DFT results

We ran r²SCAN on Sc- and V-codoped o-ZrO2 (Pca2₁), Sc at 3.12% and V at 3.12% of the cation sublattice (unstressed, a single quasi-random Zr30ScVO64 supercell, uniform P reversal in which polar and spacer layers trade places) (remark: the same calculation in r2SCAN+rVV10 missed its lab check; real films switch at far lower fields) and found that its forward intrinsic coercive field (maximum-slope estimate from the switching path) is 8.3 MV/cm and its ideal coercive field from the steepest point of the switching energy profile, backward is 8.5 MV/cm.
We ran r²SCAN on wurtzite-type ZnS with calcium substituted on 25% of the cation sites (zero pressure, single Zn36Ca12S48 SQS realization, uniform (no nucleation or domain walls) switching through the layered hexagonal structure) (remark: the same calculation in r2SCAN+rVV10 missed its lab check; real films switch at far lower fields) and found that its forward intrinsic coercive field (maximum-slope estimate from the switching path) is 22.4 MV/cm and its ideal coercive field from the steepest point of the switching energy profile, backward is 20.4 MV/cm.
When polar orthorhombic (Pca21) ZrO2 with uncompensated vacancies on 1.56% of the O sites ((111) film at 0% biaxial strain, Zr32O63 cell, uniform polarization reversal through the tetragonal structure) is calculated with r²SCAN (remark: the same calculation in r2SCAN+rVV10 missed its lab check; real films switch at far lower fields), the forward intrinsic coercive field (maximum-slope estimate from the switching path) is 10.2 MV/cm and the ideal coercive field from the steepest point of the switching energy profile, backward is 10.4 MV/cm.
We ran PBEsol on polar orthorhombic (Pca21) ZrO2 with Ge on 3.12% of the cation sites and Ce on 3.12% of the cation sites (stress-free, one quasi-random Zr30GeCeO64 cell, uniform polarization reversal with the polar and spacer layers swapping roles) (remark: the same calculation in r2SCAN+rVV10 missed its lab check; real films switch at far lower fields) and found that its forward intrinsic coercive field (maximum-slope estimate from the switching path) is 8.0 MV/cm and its ideal coercive field from the steepest point of the switching energy profile, backward is 6.8 MV/cm.
We ran r²SCAN on polar orthorhombic (Pca21) HfO2 with Ca on 3.12% of the cation sites, compensating vacancies on 1.56% of the O sites and uncompensated vacancies on 3.12% of the O sites (stress-free, one quasi-random Hf31CaO61 cell, uniform polarization reversal through the tetragonal structure) (remark: the same calculation in r2SCAN+rVV10 missed its lab check; probably an upper bound; real films switch at far lower fields) and found that its forward intrinsic coercive field (maximum-slope estimate from the switching path) is 15.2 MV/cm and its ideal coercive field from the steepest point of the switching energy profile, backward is 12.9 MV/cm.
When Y-doped polar orthorhombic HfO2 (Pca2₁) with Y on 6.25% of cation sites and charge-compensating vacancies on 1.56% of O sites (ε = 0% (biaxial), (001) film, Hf30Y2O63 SQS supercell, uniform P reversal along the tetragonal-mediated path) is calculated with LDA (remark: the same calculation in r2SCAN+rVV10 missed its lab check; the tetragonal structure is no minimum here, so the path may pass by others; real films switch at far lower fields), the forward intrinsic coercive field (maximum-slope estimate from the switching path) is 13.8 MV/cm and the ideal coercive field from the steepest point of the switching energy profile, backward is 12.9 MV/cm.
We ran r²SCAN on Sr-doped polar orthorhombic ZrO2 (Pca2₁) with Sr on 6.25% of cation sites and charge-compensating vacancies on 3.12% of O sites ((111) film, 0% biaxial strain, Zr30Sr2O62 SQS cell, homogeneous polarization switching via Pbcm with O crossing the cation planes) (remark: the same calculation in r2SCAN+rVV10 missed its lab check; real films switch at far lower fields) and found that its forward intrinsic coercive field (maximum-slope estimate from the switching path) is 16.5 MV/cm and its ideal coercive field from the steepest point of the switching energy profile, backward is 15.5 MV/cm.
When Hf0.5Zr0.5O2 in the polar orthorhombic Pca2_1 phase (ε = 0% (biaxial), (011) film, Hf16Zr16O64 SQS supercell, uniform P reversal along the tetragonal-mediated path) is calculated with PBEsol (remark: the same calculation in r2SCAN+rVV10 missed its lab check; real films switch at far lower fields), the forward intrinsic coercive field (maximum-slope estimate from the switching path) is 13.9 MV/cm and the ideal coercive field from the steepest point of the switching energy profile, backward is 13.9 MV/cm.
When polar o-ZrO2 co-doped with cation-site La (3.12%) and anion-site H (1.56%) (unstressed, a single quasi-random Zr31LaO63H supercell, uniform P reversal in which polar and spacer layers trade places) is calculated with LDA (remark: the same calculation in r2SCAN+rVV10 missed its lab check; real films switch at far lower fields), the forward intrinsic coercive field (maximum-slope estimate from the switching path) is 9.7 MV/cm and the ideal coercive field from the steepest point of the switching energy profile, backward is 9.0 MV/cm.
When polar orthorhombic (Pca21) Hf0.5Zr0.5O2 with Zn on 3.12% of the cation sites and compensating vacancies on 1.56% of the O sites ((001) film at 0% biaxial strain, one quasi-random Zr16Hf15ZnO63 cell, uniform polarization reversal with the polar and spacer layers swapping roles) is calculated with LDA (remark: the same calculation in r2SCAN+rVV10 missed its lab check; real films switch at far lower fields), the forward intrinsic coercive field (maximum-slope estimate from the switching path) is 11.0 MV/cm and the ideal coercive field from the steepest point of the switching energy profile, backward is 9.2 MV/cm.
We ran PBEsol on the polar Pca2₁ phase of HfO2 with 12.5 cat.% Ce (Hf28Ce4O64 SQS (one configuration), (001) film strained biaxially by -2%, collective polarization reversal with role reversal of polar and spacer layers) (remark: the same calculation in r2SCAN+rVV10 missed its lab check; real films switch at far lower fields) and found that its forward intrinsic coercive field (maximum-slope estimate from the switching path) is 13.8 MV/cm and its ideal coercive field from the steepest point of the switching energy profile, backward is 12.0 MV/cm.
We ran r2SCAN+rVV10 on hexagonal wurtzite Al0.75Sc0.25N with 8.33% anion-site As doping (zero pressure, single Al36Sc12N44As4 SQS realization, uniform (no nucleation or domain walls) switching through the layered hexagonal structure) (remark: this method missed its lab check; real films switch at far lower fields) and found that its forward intrinsic coercive field (maximum-slope estimate from the switching path) is 25.3 MV/cm and its ideal coercive field from the steepest point of the switching energy profile, backward is 23.6 MV/cm.
We ran r²SCAN on Ca- and Ta-codoped o-HfO2 (Pca2₁), Ca at 6.25% and Ta at 12.5% of the cation sublattice (zero stress, single Hf26Ta4Ca2O64 SQS, homogeneous polarization switching via Pbcm, O ions crossing the cation planes) (remark: the same calculation in r2SCAN+rVV10 missed its lab check; real films switch at far lower fields) and found that its forward intrinsic coercive field (maximum-slope estimate from the switching path) is 19.3 MV/cm and its ideal coercive field from the steepest point of the switching energy profile, backward is 22.7 MV/cm.
We ran LDA on In-doped polar orthorhombic HfO2 (Pca2₁) with In on 6.25% of cation sites and charge-compensating vacancies on 1.56% of O sites (ε = 0% (biaxial), (111) film, Hf30In2O63 SQS supercell, uniform P reversal along the tetragonal-mediated path) (remark: the same calculation in r2SCAN+rVV10 missed its lab check; real films switch at far lower fields) and found that its forward intrinsic coercive field (maximum-slope estimate from the switching path) is 15.3 MV/cm and its ideal coercive field from the steepest point of the switching energy profile, backward is 15.6 MV/cm.
We ran r2SCAN+rVV10 on Sr-doped polar orthorhombic Hf0.5Zr0.5O2 (Pca2₁) with Sr on 3.12% of cation sites and charge-compensating vacancies on 1.56% of O sites ((111) film, -2% biaxial strain, Zr16Hf15SrO63 SQS cell, homogeneous polarization switching via Pbcm with O crossing the cation planes) (remark: this method missed its lab check; real films switch at far lower fields) and found that its forward intrinsic coercive field (maximum-slope estimate from the switching path) is 15.9 MV/cm and its ideal coercive field from the steepest point of the switching energy profile, backward is 18.6 MV/cm.
We ran r²SCAN on Nd-doped polar orthorhombic ZrO2 (Pca2₁) with Nd on 6.25% of cation sites and charge-compensating vacancies on 1.56% of O sites ((111) film, +2% biaxial strain, Zr30Nd2O63 SQS cell, homogeneous polarization switching via Pbcm with O crossing the cation planes) (remark: the same calculation in r2SCAN+rVV10 missed its lab check; real films switch at far lower fields) and found that its forward intrinsic coercive field (maximum-slope estimate from the switching path) is 16.4 MV/cm and its ideal coercive field from the steepest point of the switching energy profile, backward is 15.3 MV/cm.
When polar orthorhombic (Pca21) ZrO2 with Y on 6.25% of the cation sites and H on 3.12% of the anion sites (stress-free, one quasi-random Zr30Y2O62H2 cell, uniform polarization reversal through the tetragonal structure) is calculated with r2SCAN+rVV10 (remark: this method missed its lab check; real films switch at far lower fields), the forward intrinsic coercive field (maximum-slope estimate from the switching path) is 8.7 MV/cm and the ideal coercive field from the steepest point of the switching energy profile, backward is 7.5 MV/cm.
We ran r²SCAN on polar orthorhombic (Pca21) ZrO2 with In on 6.25% of the cation sites and compensating vacancies on 1.56% of the O sites ((111) film at -2% biaxial strain, one quasi-random Zr30In2O63 cell, uniform polarization reversal with oxygen crossing the cation planes, through Pbcm) (remark: the same calculation in r2SCAN+rVV10 missed its lab check; real films switch at far lower fields) and found that its forward intrinsic coercive field (maximum-slope estimate from the switching path) is 17.5 MV/cm and its ideal coercive field from the steepest point of the switching energy profile, backward is 14.1 MV/cm.
When Mg-doped polar orthorhombic Hf0.5Zr0.5O2 (Pca2₁) with Mg on 6.25% of cation sites and charge-compensating vacancies on 3.12% of O sites ((111) film, -2% biaxial strain, Hf15Zr15Mg2O62 SQS cell, homogeneous polarization switching via Pbcm with O crossing the cation planes) is calculated with r²SCAN (remark: the same calculation in r2SCAN+rVV10 missed its lab check; real films switch at far lower fields), the forward intrinsic coercive field (maximum-slope estimate from the switching path) is 21.6 MV/cm and the ideal coercive field from the steepest point of the switching energy profile, backward is 15.7 MV/cm.
When Mg-doped polar orthorhombic Hf0.75Zr0.25O2 (Pca2₁) with Mg on 6.25% of cation sites and charge-compensating vacancies on 3.12% of O sites (unstressed, a single quasi-random Hf23Zr7Mg2O62 supercell, uniform P reversal in which polar and spacer layers trade places) is calculated with r²SCAN (remark: the same calculation in r2SCAN+rVV10 missed its lab check; real films switch at far lower fields), the forward intrinsic coercive field (maximum-slope estimate from the switching path) is 12.3 MV/cm and the ideal coercive field from the steepest point of the switching energy profile, backward is 6.9 MV/cm.
When polar orthorhombic (Pca21) ZrO2 with Er on 6.25% of the cation sites and compensating vacancies on 1.56% of the O sites ((001) film at 0% biaxial strain, one quasi-random Zr30Er2O63 cell, uniform polarization reversal with oxygen crossing the cation planes, through Pbcm) is calculated with LDA (remark: the same calculation in r2SCAN+rVV10 missed its lab check; real films switch at far lower fields), the forward intrinsic coercive field (maximum-slope estimate from the switching path) is 16.5 MV/cm and the ideal coercive field from the steepest point of the switching energy profile, backward is 15.3 MV/cm.
When La-doped polar orthorhombic HfO2 (Pca2₁) with La on 6.25% of cation sites and charge-compensating vacancies on 1.56% of O sites (ε = +1% (biaxial), (111) film, Hf30La2O63 SQS supercell, uniform P reversal along the tetragonal-mediated path) is calculated with r2SCAN+rVV10 (remark: this method missed its lab check; real films switch at far lower fields), the forward intrinsic coercive field (maximum-slope estimate from the switching path) is 12.7 MV/cm and the ideal coercive field from the steepest point of the switching energy profile, backward is 10.3 MV/cm.
We ran LDA on ferroelectric orthorhombic Hf0.5Zr0.5O2 (space group Pca21) with 1.56% of the anion sites occupied by S (zero stress, single Hf16Zr16O63S SQS, homogeneous polarization switching via Pbcm, O ions crossing the cation planes) (remark: the same calculation in r2SCAN+rVV10 missed its lab check; real films switch at far lower fields) and found that its forward intrinsic coercive field (maximum-slope estimate from the switching path) is 15.1 MV/cm and its ideal coercive field from the steepest point of the switching energy profile, backward is 14.9 MV/cm.
When Y- and Ta-codoped o-HfO2 (Pca2₁), Y at 6.25% and Ta at 6.25% of the cation sublattice (ε = 0% (biaxial), (001) film, Hf28Y2Ta2O64 SQS supercell, uniform P reversal along the tetragonal-mediated path) is calculated with LDA (remark: the same calculation in r2SCAN+rVV10 missed its lab check; real films switch at far lower fields), the forward intrinsic coercive field (maximum-slope estimate from the switching path) is 15.7 MV/cm and the ideal coercive field from the steepest point of the switching energy profile, backward is 16.3 MV/cm.
When wurtzite AlN with Mg on 25% of the cation sites and Ge on 25% of the cation sites (stress-free, one quasi-random Al24Mg12Ge12N48 cell, uniform polarization reversal through the layered hexagonal structure) is calculated with r2SCAN+rVV10 (remark: this method missed its lab check; real films switch at far lower fields), the forward intrinsic coercive field (maximum-slope estimate from the switching path) is 33.7 MV/cm and the ideal coercive field from the steepest point of the switching energy profile, backward is 31.1 MV/cm.
We ran LDA on Lu-doped polar orthorhombic HfO2 (Pca2₁) with Lu on 6.25% of cation sites and charge-compensating vacancies on 1.56% of O sites (Hf30Lu2O63 SQS (one configuration), (111) film strained biaxially by 0%, collective polarization reversal with role reversal of polar and spacer layers) (remark: the same calculation in r2SCAN+rVV10 missed its lab check; real films switch at far lower fields) and found that its forward intrinsic coercive field (maximum-slope estimate from the switching path) is 14.3 MV/cm and its ideal coercive field from the steepest point of the switching energy profile, backward is 12.6 MV/cm.
When wurtzite AlN co-doped with Be (12.5% of cation sites) and Ti (12.5% of cation sites) (zero pressure, single Al36Be6Ti6N48 SQS realization, uniform (no nucleation or domain walls) switching through the layered hexagonal structure) is calculated with PBEsol (remark: the same calculation in r2SCAN+rVV10 missed its lab check; real films switch at far lower fields), the forward intrinsic coercive field (maximum-slope estimate from the switching path) is 15.2 MV/cm and the ideal coercive field from the steepest point of the switching energy profile, backward is 15.8 MV/cm.
We ran PBEsol on hexagonal wurtzite Zn0.67Mg0.33O with 8.33% anion-site S doping (zero pressure, single Zn32Mg16O44S4 SQS realization, uniform (no nucleation or domain walls) switching through the layered hexagonal structure) (remark: the same calculation in r2SCAN+rVV10 missed its lab check; real films switch at far lower fields) and found that its forward intrinsic coercive field (maximum-slope estimate from the switching path) is 15.3 MV/cm and its ideal coercive field from the steepest point of the switching energy profile, backward is 14.3 MV/cm.
When Sr- and Ta-codoped o-Hf0.5Zr0.5O2 (Pca2₁), Sr at 6.25% and Ta at 12.5% of the cation sublattice (zero stress, single Hf13Zr13Ta4Sr2O64 SQS, homogeneous polarization switching via Pbcm, O ions crossing the cation planes) is calculated with r²SCAN (remark: the same calculation in r2SCAN+rVV10 missed its lab check; real films switch at far lower fields), the forward intrinsic coercive field (maximum-slope estimate from the switching path) is 14.8 MV/cm and the ideal coercive field from the steepest point of the switching energy profile, backward is 16.3 MV/cm.
When Sc- and W-codoped o-Hf0.5Zr0.5O2 (Pca2₁), Sc at 6.25% and W at 3.12% of the cation sublattice (unstressed, a single quasi-random Zr15Hf14Sc2WO64 supercell, uniform P reversal in which polar and spacer layers trade places) is calculated with r2SCAN+rVV10 (remark: this method missed its lab check; another path to the same state is lower; real films switch at far lower fields), the forward intrinsic coercive field (maximum-slope estimate from the switching path) is 13.7 MV/cm and the ideal coercive field from the steepest point of the switching energy profile, backward is 14.6 MV/cm.
We ran r2SCAN+rVV10 on Lu-doped polar orthorhombic Hf0.5Zr0.5O2 (Pca2₁) with Lu on 6.25% of cation sites and charge-compensating vacancies on 1.56% of O sites ((111) film, +2% biaxial strain, Hf15Zr15Lu2O63 SQS cell, homogeneous polarization switching via Pbcm with O crossing the cation planes) (remark: this method missed its lab check; real films switch at far lower fields) and found that its forward intrinsic coercive field (maximum-slope estimate from the switching path) is 18.8 MV/cm and its ideal coercive field from the steepest point of the switching energy profile, backward is 17.6 MV/cm.
When Pca2_1 Hf0.5Zr0.5O2:(La,Gd) with 3.12% La and 3.12% Gd on the cation sublattice and 1.56% charge-compensating V_O on the O sublattice (fully relaxed, one Hf15Zr15LaGdO63 SQS, uniform switching through the tetragonal P4_2/nmc structure) is calculated with PBEsol (remark: the same calculation in r2SCAN+rVV10 missed its lab check; real films switch at far lower fields), the forward intrinsic coercive field (maximum-slope estimate from the switching path) is 10.2 MV/cm and the ideal coercive field from the steepest point of the switching energy profile, backward is 7.6 MV/cm.